Compound, Symmetry, Theory, Mean atomic volume [Å³/atom]
ordered Ta0.5Nb0.5Mo6, "R-3, rhombohedral", DFT-PBEsol, 16
Sn1 Ti1 Zr1, "P-62m, hexagonal", DFT-PBEsol, 20
Al1 In4 P3 Sb2, "Imm2, orthorhombic", hybrid DFT (HSE06), 28
Au8Sn, I4/mmm, PET-OMAD-S (machine-learned potential), 18
V9 W1, "P21/m, monoclinic", DFT-PBEsol, 13
Ba1 Ga2 Ir1, "P63/mmc, hexagonal", DFT-PBEsol, 23
Fe1 Mn5, "P-6m2, hexagonal", DFT-PBEsol, 10
Hf1 Sc2 Zn6, "P6/mmm, hexagonal", DFT-PBEsol, 16
Au1 Co1 Cu1 N1 Ni1, "Pmmm, orthorhombic", DFT (r2SCAN), 11
Ni1 Rh4, "R-3m, rhombohedral", DFT (r2SCAN), 13
TiNi3Al4, I4/mmm, DFT-PBEsol, 13
Cd1 Hf4 Pt4 Zn3, "P-1, triclinic", PET-OMat-S (machine-learned potential), 18
Co5 Ta1 Ti5 W1, "Imm2, orthorhombic", MACE-MPA-0 (machine-learned potential), 14
As1 Ti1 Zr1, "I4/mmm, tetragonal", DFT-PBEsol, 17
Ag4 Bi1 In2 Sb1, "Amm2, orthorhombic", PET-OMAD-S (machine-learned potential), 21
Au1 Ba1 Bi1 Pt1 Sb1, "P21/m, monoclinic", DFT-PBEsol, 26
Hg2 Mg1 Se3, "Imm2, orthorhombic", SevenNet-0 (machine-learned potential), 30
Mn1 Mo1 Nb1 Ta1, "F-43m, cubic", SevenNet-0 (machine-learned potential), 16
Cd4 Hg1 S6 Zn1, "Cm, monoclinic", PET-OMAD-S (machine-learned potential), 24
Ga1 K1 Te2, "I-42d, tetragonal", DFT (LDA), 34
Ba5 Mg1 Sr4, "P4/mmm, tetragonal", MACE-MPA-0 (machine-learned potential), 55
Al3 Ga1 P3 Sb1, "Amm2, orthorhombic", SevenNet-0 (machine-learned potential), 23
VCd3Ga3, R-3m, HSEsol, 18
Ba1 O4 Sb2, "C2/m, monoclinic", MACE-MPA-0+D3(BJ) (machine-learned potential), 21
Bi2 In4 S7 Se1, "Cm, monoclinic", DFT-PBEsol, 26
Bi1 I1 Sr2, "R-3m, rhombohedral", DFT-PBEsol, 39
Ir3Co4, P-1, MACE-MPA-0 (machine-learned potential), 13
Br6 Mn1 Sn1 Tl2, "R-3, rhombohedral", hybrid DFT (HSE06), 34
N2 Sc1 Ta1, "P63/mmc, hexagonal", PET-MAD-S 1.6 (machine-learned potential), 11
Cl5 Cs2 Ni1, "I4mm, tetragonal", SOGGA, 31
As1 Cs2 F6 Rb1, "Fm-3m, cubic", DFT-PBEsol, 21
Hf2 Ni3 Pt3, "Pmmm, orthorhombic", DFT (r2SCAN), 14